DFT results

[r2SCAN+rVV10] pristine CoSi2(111) terminated by a complete Si–Co–Si triple layer, surface Si atom (bonded to 2 Co and 3 Si, and to F of the adsorbate; level with the adsorbate-free surface's top heavy atom) beside reacted F2 (split into 2 × F (on Si)), adsorbate coverage of 0.91 per nm² (remark: other products may be lower): shortest Si–Co bond = 2.22 Å, distance from Si to its farthest bonded Co neighbor = 2.25 Å, smallest bond length d(Si–Si) = 2.55 Å, maximum Si–Si bond length = 2.60 Å, r(Si_surf–F_ads) = 1.60 Å